Relaxed structures from a DFT study of Mg on Si's site next to interstitial F in SiC (P63mc)

They can include metastable forms and reference structures, such as a clean host or a free molecule. Learned potentials proposed many of the starting structures, and made any amorphous part.

A periodic cell (C200FMgSi199, charge +1, net moment 2 μB), relaxed in r2SCAN:
401
Lattice="15.3894 0 0 -7.6947 13.3276 0 0 0 20.1543" pbc="T T T"
Si 4.614 2.666 0.002
Si 7.694 2.666 0.003
Si 10.775 2.666 0.002
Si -3.074 5.333 0.002
Si 0 5.332 -0.001
Si 3.074 5.333 0.002
Si 6.154 5.335 0.003
Si 9.235 5.335 0.003
Si -4.615 8 0
Si -1.538 7.997 -0.001
Si 1.538 7.997 -0.001
Si 4.614 8 0
Si -3.079 10.661 -0.002
Si 0 10.659 0.001
Si 3.078 10.661 -0.002
Si -1.541 13.326 0.002
Si 1.54 13.326 0.002
C 0 0 1.885
C 6.154 -0.001 1.889
C 9.235 -0.001 1.889
C -1.537 2.666 1.885
C 1.536 2.666 1.885
C 4.615 2.664 1.89
C 7.694 2.665 1.889
C 10.774 2.664 1.89
C -3.075 5.332 1.889
C 0 5.331 1.888
C 3.075 5.332 1.889
C 6.155 5.333 1.89
C 9.234 5.333 1.89
C -4.615 7.999 1.886
C -1.539 7.996 1.889
C 1.538 7.996 1.889
C 4.615 7.999 1.886
C 7.694 8.001 1.883
C -6.156 10.662 1.885
C -3.079 10.66 1.885
C 0 10.659 1.888
C 3.078 10.66 1.885
C 6.156 10.662 1.885
C -4.62 13.325 1.882
C 4.62 13.325 1.882
Si 0 1.775 2.514
Si 3.071 1.773 2.507
Si 6.156 1.777 2.512
Si 9.233 1.777 2.512
Si 12.318 1.773 2.507
Si -1.538 4.442 2.517
Si 1.537 4.442 2.517
Si 4.613 4.444 2.511
Si 7.694 4.442 2.512
Si 10.776 4.444 2.511
Si -3.077 7.109 2.517
Si 0 7.108 2.518
Si 3.077 7.109 2.517
Si 6.155 7.115 2.509
Si 9.234 7.115 2.509
Si -4.618 9.774 2.515
Si -1.54 9.773 2.517
Si 1.539 9.773 2.517
Si 4.618 9.774 2.515
Si 7.694 9.776 2.514
Si -6.158 12.438 2.514
Si -3.084 12.436 2.508
Si 0 12.435 2.511
Si 3.083 12.436 2.508
Si 6.157 12.438 2.514
C 0 1.774 4.409
C 3.067 1.77 4.398
C 6.155 1.775 4.412
C 9.234 1.775 4.412
C 12.322 1.77 4.398
C -1.538 4.441 4.413
C 1.538 4.441 4.413
C 4.614 4.443 4.404
C 7.694 4.442 4.412
C 10.775 4.443 4.404
C -3.078 7.108 4.414
C 0 7.107 4.415
C 3.078 7.108 4.414
C 6.156 7.119 4.4
C 9.233 7.119 4.4
C -4.619 9.774 4.41
C -1.54 9.773 4.413
C 1.539 9.773 4.413
C 4.618 9.774 4.41
C 7.694 9.776 4.411
C -6.159 12.436 4.41
C -3.088 12.433 4.399
C 0 12.435 4.405
C 3.087 12.433 4.399
C 6.158 12.436 4.41
Si -1.535 2.663 5.029
Si 1.535 2.663 5.029
Si 4.599 2.658 5.001
Si 7.694 2.663 5.029
Si 10.789 2.658 5.001
Si -3.076 5.332 5.033
Si 0 5.331 5.036
Si 3.075 5.332 5.033
Si 6.152 5.347 5.002
Si 9.237 5.347 5.002
Si -4.616 8 5.031
Si -1.539 7.996 5.036
Si 1.538 7.996 5.036
Si 4.616 8 5.031
Si 7.694 8.002 5.029
Si -6.157 10.662 5.033
Si -3.081 10.659 5.031
Si 0 10.659 5.033
Si 3.081 10.659 5.031
Si 6.156 10.662 5.033
Si -4.623 13.323 5.027
Si -1.551 13.315 5.006
Si 1.551 13.315 5.006
Si 4.623 13.323 5.027
Si 7.694 13.325 5.033
C 4.58 2.65 6.879
C 10.809 2.65 6.879
C -1.532 2.661 6.92
C 1.532 2.661 6.92
C -3.077 5.33 6.926
C 0 5.33 6.927
C 3.077 5.33 6.926
C 6.149 5.367 6.882
C 9.24 5.367 6.882
C -4.617 8.002 6.922
C -1.54 7.995 6.927
C 1.539 7.995 6.927
C 4.616 8.002 6.922
C 7.694 8 6.921
C -3.084 10.656 6.921
C 0 10.659 6.926
C 3.084 10.656 6.921
C 6.157 10.661 6.924
C 9.232 10.661 6.924
C -4.623 13.323 6.919
C -1.567 13.301 6.884
C 1.567 13.301 6.884
C 4.622 13.323 6.919
C 7.694 13.324 6.923
C 7.694 2.661 6.968
Si 7.694 0.763 7.482
Si 4.608 0.881 7.538
Si 10.781 0.881 7.538
Si 3.058 3.552 7.549
Si 6.056 3.607 7.456
Si 9.333 3.607 7.456
Si 12.331 3.552 7.549
Si 7.694 6.226 7.54
Si 1.535 0.885 7.553
Si 13.854 0.885 7.553
Si 0 3.552 7.553
Si -1.537 6.22 7.557
Si 1.537 6.22 7.557
Si 4.608 6.234 7.552
Si 10.781 6.234 7.552
Si -3.079 8.884 7.554
Si 0 8.882 7.557
Si 3.078 8.884 7.554
Si 6.155 8.887 7.555
Si 9.234 8.887 7.555
Si -4.62 11.546 7.554
Si -1.549 11.532 7.553
Si 1.549 11.532 7.553
Si 4.62 11.546 7.554
Si 7.694 11.549 7.555
Mg 7.695 2.651 9.199
C 7.694 0.609 9.328
C 5.875 3.712 9.3
C 9.514 3.712 9.3
C 4.615 0.886 9.439
C 10.774 0.885 9.439
C 0 3.554 9.45
C 3.042 3.552 9.449
C 12.347 3.552 9.449
C 7.694 6.217 9.444
C 1.536 0.884 9.451
C 13.853 0.884 9.451
C -1.537 6.22 9.454
C 1.536 6.22 9.454
C 4.602 6.245 9.453
C 10.786 6.245 9.453
C -3.078 8.882 9.451
C 0 8.881 9.454
C 3.078 8.882 9.451
C 6.157 8.887 9.453
C 9.232 8.887 9.453
C -4.621 11.548 9.451
C -1.559 11.521 9.452
C 1.558 11.52 9.452
C 4.621 11.548 9.451
C 7.694 11.549 9.452
Si -1.523 2.657 10.08
Si 1.522 2.657 10.08
Si 4.578 2.657 10.073
Si 10.811 2.657 10.073
Si -3.073 5.332 10.077
Si 0 5.33 10.077
Si 3.072 5.332 10.077
Si 6.146 5.361 10.084
Si 9.243 5.361 10.084
Si -4.617 8.012 10.082
Si -1.539 7.996 10.078
Si 1.538 7.996 10.078
Si 4.616 8.012 10.082
Si 7.694 8.001 10.077
Si -3.091 10.652 10.08
Si 0 10.657 10.076
Si 3.091 10.652 10.08
Si 6.159 10.663 10.077
Si 9.23 10.663 10.077
Si -4.623 13.323 10.073
Si -1.552 13.305 10.072
Si 1.552 13.305 10.072
Si 4.622 13.323 10.073
Si 7.694 13.322 10.076
F 7.691 2.96 10.943
C 0 -0.001 11.966
C 3.079 0 11.965
C 6.158 0.007 11.969
C 9.231 0.007 11.969
C 12.31 0 11.965
C -1.538 2.664 11.968
C 1.537 2.664 11.968
C 4.627 2.666 11.968
C 10.762 2.666 11.968
C 0 5.33 11.966
C 3.081 5.329 11.968
C 6.166 5.321 11.983
C 9.223 5.322 11.983
C 12.308 5.329 11.968
C -4.618 7.998 11.97
C -1.54 7.996 11.966
C 1.539 7.997 11.966
C 4.617 7.998 11.97
C 7.694 7.995 11.969
C -6.156 10.662 11.967
C -3.081 10.66 11.968
C 0 10.665 11.966
C 3.08 10.66 11.968
C 6.156 10.662 11.967
C 7.694 2.684 12.368
Si 0 1.774 12.602
Si 3.073 1.776 12.6
Si 12.316 1.776 12.6
Si -1.539 4.442 12.599
Si 1.538 4.442 12.599
Si 4.617 4.444 12.611
Si 10.772 4.444 12.611
Si -3.078 7.108 12.6
Si 0 7.108 12.598
Si 3.077 7.108 12.6
Si 6.153 7.114 12.606
Si 9.236 7.114 12.606
Si -4.619 9.775 12.603
Si -1.539 9.773 12.598
Si 1.539 9.773 12.598
Si 4.619 9.775 12.603
Si 7.694 9.775 12.599
Si -6.157 12.439 12.598
Si -3.081 12.435 12.6
Si 0 12.439 12.605
Si 3.081 12.435 12.6
Si 6.156 12.439 12.598
Si 6.101 1.744 12.687
Si 9.287 1.744 12.687
Si 7.695 4.522 12.751
C 0 1.778 14.495
C 3.078 1.78 14.495
C 12.311 1.78 14.495
C -1.54 4.444 14.493
C 1.539 4.444 14.493
C 4.621 4.444 14.507
C 10.768 4.444 14.507
C -3.078 7.109 14.494
C 0 7.109 14.492
C 3.078 7.109 14.494
C 6.153 7.113 14.501
C 9.236 7.113 14.501
C -4.617 9.776 14.496
C -1.539 9.775 14.493
C 1.538 9.775 14.493
C 4.616 9.776 14.496
C 7.694 9.776 14.494
C -6.155 12.441 14.492
C -3.077 12.44 14.495
C 0 12.443 14.502
C 3.076 12.44 14.495
C 6.155 12.441 14.492
C 6.143 1.771 14.556
C 9.246 1.771 14.555
C 7.694 4.482 14.598
Si 0 0.001 15.117
Si 3.077 0.001 15.119
Si 12.312 0.001 15.119
Si -1.538 2.668 15.118
Si 1.537 2.668 15.118
Si 4.605 2.671 15.145
Si 10.784 2.671 15.145
Si -3.076 5.334 15.122
Si 0 5.333 15.117
Si 3.075 5.334 15.122
Si -4.613 8.001 15.121
Si -1.538 7.997 15.117
Si 1.538 7.997 15.117
Si 4.613 8.002 15.121
Si 7.694 8.002 15.123
Si -6.156 10.664 15.118
Si -3.077 10.662 15.119
Si 0 10.661 15.12
Si 3.077 10.662 15.119
Si 6.155 10.664 15.118
Si -1.542 13.317 15.144
Si 1.541 13.317 15.144
Si 7.694 2.673 15.167
Si 6.142 5.351 15.162
Si 9.247 5.351 15.162
C 0 0.001 17.004
C 3.078 0.001 17.006
C 12.311 0.001 17.006
C -1.539 2.667 17.006
C 1.538 2.667 17.006
C 4.612 2.67 17.024
C 7.694 2.667 17.038
C 10.777 2.67 17.024
C -3.076 5.334 17.01
C 0 5.333 17.005
C 3.076 5.334 17.01
C 6.146 5.339 17.036
C 9.243 5.339 17.036
C -4.615 7.999 17.009
C -1.539 7.998 17.005
C 1.538 7.998 17.005
C 4.614 7.999 17.009
C 7.694 7.999 17.009
C -6.156 10.664 17.005
C -3.077 10.663 17.006
C 0 10.662 17.008
C 3.077 10.663 17.006
C 6.155 10.664 17.005
C -1.539 13.323 17.023
C 1.539 13.323 17.023
Si 1.538 0.89 17.635
Si 4.614 0.888 17.644
Si 10.775 0.888 17.644
Si 13.851 0.89 17.635
Si 0 3.556 17.635
Si 3.072 3.558 17.645
Si 12.316 3.558 17.644
Si -1.537 6.222 17.637
Si 1.536 6.222 17.637
Si -3.076 8.887 17.637
Si 0 8.885 17.636
Si 3.076 8.887 17.637
Si 6.154 8.888 17.637
Si 9.235 8.888 17.637
Si -1.539 11.546 17.644
Si 1.539 11.547 17.644
Si -4.617 11.551 17.635
Si 4.616 11.551 17.635
Si 7.694 11.552 17.635
Si 7.694 0.885 17.653
Si 6.15 3.559 17.655
Si 9.239 3.559 17.655
Si 4.609 6.226 17.65
Si 7.694 6.226 17.65
Si 10.78 6.226 17.65
C 1.538 0.89 19.529
C 4.616 0.889 19.535
C 7.694 0.887 19.541
C 10.773 0.889 19.535
C 13.851 0.89 19.529
C 0 3.556 19.529
C 3.075 3.556 19.536
C 6.154 3.556 19.543
C 9.235 3.556 19.543
C 12.314 3.556 19.536
C -1.538 6.221 19.531
C 1.537 6.221 19.531
C 4.612 6.223 19.54
C 7.694 6.222 19.54
C 10.777 6.223 19.54
C -3.076 8.886 19.53
C 0 8.885 19.531
C 3.076 8.886 19.53
C 6.154 8.886 19.53
C 9.235 8.886 19.53
C -1.539 11.549 19.536
C 1.538 11.549 19.536
C -4.617 11.55 19.529
C 4.616 11.55 19.529
C 7.694 11.551 19.529
Si 0 0 20.15
Si 3.075 -0.001 20.15
Si 12.314 -0.001 20.15
Si -1.537 2.667 20.152
Si 1.536 2.667 20.152
Si 7.694 8.001 20.152
Si -6.156 10.663 20.151
Si 6.155 10.663 20.151

A periodic cell (C200FMgSi199, net moment 1 μB), relaxed in r2SCAN:
401
Lattice="15.3894 0 0 -7.6947 13.3276 0 0 0 20.1543" pbc="T T T"
Si 1.536 2.666 0.004
Si 4.617 2.666 0.005
Si 7.697 2.666 0.004
Si 10.775 2.667 0.001
Si 13.847 2.667 0.001
Si -3.078 5.332 0
Si -0.003 5.333 0.002
Si 3.077 5.333 0.002
Si 6.156 5.333 0.002
Si 9.236 5.333 0.002
Si -4.617 7.996 0
Si -1.539 7.996 0
Si -3.078 10.658 0.004
Si 0.001 10.659 0
Si 9.232 10.659 0
Si -4.619 13.325 0.004
Si -1.538 13.325 0.004
Si 1.542 13.326 -0.002
Si 7.691 13.326 -0.002
C 3.076 0 1.89
C 6.157 0 1.89
C 9.237 -0.001 1.883
C 12.311 0 1.886
C 15.386 -0.001 1.883
C 1.537 2.666 1.89
C 4.617 2.667 1.889
C 7.696 2.666 1.89
C 10.775 2.667 1.886
C 13.848 2.667 1.886
C -3.078 5.332 1.889
C -0.002 5.334 1.888
C 3.078 5.334 1.889
C 6.155 5.334 1.889
C 9.235 5.334 1.888
C -4.617 7.997 1.889
C -1.539 7.997 1.889
C 1.537 7.999 1.884
C 4.617 8 1.881
C 7.696 7.999 1.884
C -3.078 10.66 1.889
C 0.001 10.66 1.886
C 3.078 10.663 1.885
C 6.155 10.663 1.885
C 9.232 10.66 1.886
Si -0.006 1.775 2.512
Si 3.078 1.78 2.517
Si 6.155 1.78 2.517
Si 9.239 1.775 2.512
Si 12.311 1.777 2.518
Si -1.54 4.444 2.519
Si 1.536 4.446 2.515
Si 4.617 4.443 2.518
Si 7.697 4.446 2.515
Si 10.773 4.444 2.519
Si -3.078 7.109 2.52
Si 0 7.11 2.519
Si 3.078 7.115 2.511
Si 6.155 7.115 2.511
Si 9.234 7.11 2.519
Si -4.618 9.773 2.519
Si -1.538 9.773 2.519
Si 1.54 9.774 2.516
Si 4.617 9.776 2.515
Si 7.693 9.774 2.516
Si -6.162 12.437 2.51
Si -3.078 12.437 2.513
Si 0.006 12.437 2.51
Si 3.079 12.439 2.516
Si 6.154 12.439 2.516
C -0.01 1.773 4.399
C 3.078 1.781 4.413
C 6.155 1.781 4.413
C 9.243 1.773 4.399
C 12.311 1.777 4.411
C -1.54 4.444 4.414
C 1.536 4.446 4.405
C 4.617 4.446 4.414
C 7.697 4.446 4.405
C 10.773 4.444 4.414
C -3.078 7.11 4.416
C 0 7.11 4.414
C 3.078 7.121 4.399
C 6.156 7.121 4.399
C 9.233 7.11 4.414
C -4.618 9.775 4.414
C -1.538 9.775 4.414
C 1.54 9.776 4.41
C 4.617 9.778 4.409
C 7.693 9.776 4.41
C -6.166 12.436 4.399
C -3.078 12.439 4.404
C 0.01 12.436 4.399
C 3.08 12.439 4.41
C 6.153 12.439 4.41
Si 9.239 0 5.031
Si 12.311 0.001 5.035
Si 15.383 0 5.031
Si 1.524 2.663 5.014
Si 4.617 2.672 5.048
Si 7.71 2.663 5.014
Si 10.775 2.666 5.035
Si 13.847 2.666 5.035
Si -3.078 5.332 5.039
Si -0.001 5.333 5.038
Si 3.074 5.348 5.014
Si 6.159 5.348 5.014
Si 9.234 5.333 5.038
Si -4.617 7.998 5.039
Si -1.539 7.998 5.039
Si 1.539 8.002 5.033
Si 4.617 8.003 5.03
Si 7.694 8.002 5.033
Si -3.078 10.663 5.035
Si 0.003 10.662 5.032
Si 3.079 10.664 5.035
Si 6.154 10.664 5.035
Si 9.23 10.662 5.032
Si -4.63 13.322 5.005
Si -1.526 13.322 5.005
C 9.239 0 6.921
C 12.311 0 6.924
C 15.384 0 6.921
C 1.503 2.656 6.884
C 7.73 2.656 6.884
C 10.779 2.665 6.923
C 13.843 2.665 6.923
C -3.078 5.333 6.928
C -0.002 5.333 6.929
C 9.235 5.333 6.929
C 3.07 5.368 6.884
C 6.163 5.368 6.884
C -4.617 8 6.928
C -1.539 8 6.928
C 1.537 8.007 6.921
C 4.617 8.004 6.919
C 7.696 8.007 6.921
C -3.078 10.665 6.927
C 0.005 10.662 6.921
C 3.079 10.665 6.924
C 6.154 10.665 6.924
C 9.229 10.662 6.921
C -4.645 13.31 6.881
C -1.511 13.31 6.881
C 4.617 2.679 6.969
Si 4.617 0.808 7.447
Si 1.531 0.893 7.541
Si 7.702 0.893 7.541
Si 2.97 3.616 7.509
Si 6.263 3.616 7.509
Si 4.617 6.225 7.542
Si 10.776 0.89 7.556
Si 13.847 0.89 7.556
Si -0.016 3.554 7.562
Si 9.249 3.554 7.562
Si 12.311 3.554 7.558
Si -1.54 6.222 7.56
Si 1.533 6.236 7.558
Si 7.7 6.236 7.558
Si 10.773 6.222 7.56
Si -3.078 8.887 7.559
Si 0.001 8.889 7.555
Si 3.078 8.889 7.555
Si 6.156 8.889 7.555
Si 9.232 8.889 7.556
Si -4.626 11.544 7.551
Si -1.531 11.544 7.551
Si 1.542 11.552 7.555
Si 4.617 11.553 7.556
Si 7.691 11.552 7.555
C 4.617 0.539 9.281
Mg 4.617 2.72 9.261
C 2.845 3.687 9.328
C 6.389 3.687 9.328
C 1.537 0.895 9.442
C 7.697 0.895 9.442
C 4.617 6.22 9.438
C 10.776 0.889 9.453
C 13.846 0.889 9.453
C -0.043 3.549 9.46
C 9.276 3.549 9.46
C 12.311 3.556 9.454
C -1.542 6.225 9.455
C 10.776 6.225 9.455
C 1.52 6.262 9.453
C 7.713 6.262 9.453
C -3.078 8.887 9.455
C -0.003 8.893 9.451
C 3.078 8.891 9.451
C 6.155 8.891 9.451
C 9.236 8.893 9.451
C -4.635 11.527 9.452
C -1.521 11.527 9.452
C 1.543 11.554 9.452
C 4.617 11.553 9.452
C 7.691 11.554 9.452
Si 3.055 5.337 10.047
Si 6.178 5.337 10.047
Si -0.003 0.005 10.073
Si 9.237 0.005 10.073
Si 12.311 -0.001 10.076
Si 1.525 2.689 10.059
Si 7.709 2.689 10.059
Si 10.788 2.667 10.078
Si 13.835 2.667 10.078
Si -3.078 5.333 10.075
Si -0.002 5.334 10.071
Si 9.235 5.334 10.071
Si -4.618 7.999 10.076
Si -1.539 7.999 10.076
Si 1.533 8.013 10.076
Si 4.617 7.994 10.067
Si 7.7 8.013 10.076
Si -3.078 10.661 10.076
Si 0.013 10.656 10.079
Si 3.081 10.665 10.075
Si 6.152 10.665 10.075
Si 9.22 10.656 10.079
Si -4.648 13.304 10.078
Si -1.508 13.304 10.078
F 4.616 2.217 10.97
C 0.001 0.003 11.967
C 3.08 0.014 11.98
C 6.154 0.014 11.98
C 9.233 0.003 11.967
C 12.311 0.001 11.967
C 1.547 2.665 11.974
C 7.686 2.665 11.974
C 10.776 2.666 11.97
C 13.847 2.666 11.97
C -3.078 5.333 11.966
C 0.002 5.331 11.966
C 3.076 5.329 11.956
C 6.157 5.329 11.956
C 9.232 5.331 11.966
C -4.617 7.999 11.966
C -1.539 7.999 11.966
C 1.538 8.002 11.967
C 4.617 7.996 11.961
C 7.695 8.002 11.967
C -6.158 10.664 11.969
C -3.078 10.67 11.968
C 0.002 10.664 11.969
C 3.078 10.664 11.966
C 6.155 10.664 11.966
C 4.617 2.637 12.363
Si -0.004 1.782 12.598
Si 9.237 1.782 12.598
Si 12.311 1.777 12.602
Si -1.539 4.444 12.596
Si 1.54 4.442 12.6
Si 7.693 4.442 12.6
Si 10.772 4.444 12.596
Si 4.617 4.497 12.631
Si -3.078 7.109 12.595
Si 0 7.109 12.595
Si 3.076 7.109 12.59
Si 6.157 7.109 12.59
Si 9.233 7.109 12.595
Si -4.617 9.775 12.597
Si -1.539 9.775 12.597
Si 1.541 9.775 12.6
Si 4.617 9.773 12.594
Si 7.692 9.775 12.6
Si -6.159 12.437 12.602
Si -3.078 12.445 12.61
Si 0.003 12.437 12.602
Si 3.078 12.44 12.596
Si 6.155 12.44 12.596
Si 3.006 1.748 12.732
Si 6.227 1.748 12.732
C -0.004 1.777 14.498
C 9.237 1.777 14.498
C 12.311 1.776 14.497
C -1.54 4.443 14.494
C 1.539 4.438 14.502
C 4.617 4.44 14.522
C 7.694 4.438 14.502
C 10.773 4.443 14.494
C -3.078 7.108 14.492
C 0 7.107 14.492
C 3.078 7.103 14.49
C 6.155 7.103 14.49
C 9.234 7.107 14.492
C -4.617 9.774 14.494
C -1.539 9.774 14.494
C 1.54 9.771 14.495
C 4.617 9.771 14.491
C 7.693 9.771 14.495
C -6.158 12.434 14.5
C -3.078 12.444 14.51
C 0.002 12.434 14.5
C 3.078 12.438 14.493
C 6.155 12.438 14.493
C 3.047 1.759 14.588
C 6.186 1.759 14.588
Si 9.236 -0.001 15.119
Si 12.311 -0.001 15.116
Si 15.386 -0.001 15.119
Si 10.775 2.666 15.118
Si 13.847 2.666 15.118
Si -3.078 5.332 15.115
Si -0.002 5.331 15.118
Si 3.072 5.331 15.128
Si 6.161 5.331 15.128
Si 9.235 5.331 15.118
Si -4.617 7.996 15.115
Si -1.539 7.996 15.115
Si 1.539 7.994 15.114
Si 4.617 7.993 15.113
Si 7.694 7.994 15.114
Si -3.078 10.66 15.121
Si 0.002 10.657 15.119
Si 3.079 10.661 15.115
Si 6.154 10.661 15.115
Si 9.231 10.657 15.119
Si 1.518 2.668 15.155
Si 4.617 2.656 15.16
Si 7.716 2.668 15.155
Si -4.626 13.309 15.156
Si -1.531 13.309 15.156
C -0.001 -0.001 17.008
C 9.234 -0.001 17.008
C 12.311 -0.001 17.005
C -1.54 2.666 17.008
C 1.529 2.669 17.032
C 4.617 2.664 17.035
C 7.704 2.669 17.032
C 10.773 2.666 17.008
C -3.078 5.331 17.005
C -0.002 5.331 17.008
C 3.076 5.33 17.014
C 6.157 5.33 17.014
C 9.235 5.331 17.008
C -4.617 7.996 17.004
C -1.539 7.996 17.004
C 1.539 7.994 17.004
C 4.617 7.994 17.003
C 7.694 7.994 17.004
C -3.078 10.659 17.011
C 0 10.659 17.008
C 3.078 10.661 17.004
C 6.155 10.661 17.004
C 9.233 10.659 17.008
C -4.619 13.317 17.033
C -1.538 13.317 17.033
Si 1.535 0.886 17.648
Si 7.698 0.886 17.648
Si 10.774 0.889 17.636
Si 13.849 0.889 17.636
Si -0.007 3.558 17.648
Si 9.24 3.557 17.648
Si 12.311 3.555 17.636
Si -1.54 6.22 17.636
Si 1.536 6.22 17.639
Si 4.617 6.22 17.639
Si 7.697 6.22 17.639
Si 10.773 6.22 17.636
Si -3.078 8.882 17.637
Si 0 8.882 17.635
Si 3.078 8.884 17.633
Si 6.156 8.884 17.633
Si 9.233 8.882 17.635
Si -4.618 11.542 17.649
Si -1.539 11.542 17.649
Si 1.54 11.548 17.636
Si 4.617 11.55 17.634
Si 7.694 11.548 17.636
Si 4.617 0.882 17.655
Si 3.073 3.555 17.651
Si 6.16 3.555 17.651
C 1.537 0.888 19.538
C 4.617 0.887 19.543
C 7.696 0.888 19.538
C 10.773 0.89 19.53
C 13.849 0.89 19.53
C -0.004 3.556 19.539
C 3.076 3.555 19.541
C 6.157 3.555 19.541
C 9.237 3.556 19.539
C 12.311 3.556 19.53
C -1.54 6.22 19.531
C 1.537 6.22 19.533
C 4.617 6.22 19.532
C 7.696 6.22 19.533
C 10.773 6.22 19.531
C -3.078 8.883 19.532
C -0.001 8.883 19.529
C 3.077 8.885 19.527
C 6.156 8.885 19.527
C 9.234 8.883 19.529
C -4.617 11.546 19.539
C -1.539 11.546 19.539
C 1.539 11.549 19.529
C 7.694 11.549 19.529
C 4.617 11.551 19.529
Si 4.617 7.998 20.15
Si 12.311 0 20.152
Si 1.538 7.997 20.152
Si 7.695 7.997 20.152
Si 3.078 10.662 20.151
Si 6.155 10.662 20.151
